First-principles data

MgNbVO2F8 (Cm)
functional: LDA+U
V/N: 13.7 A^3/atom

RbTaF6 (Fm-3m), uniaxially strained by +1% along [001]
functional: r²SCAN
V/N: 26.5 A^3/atom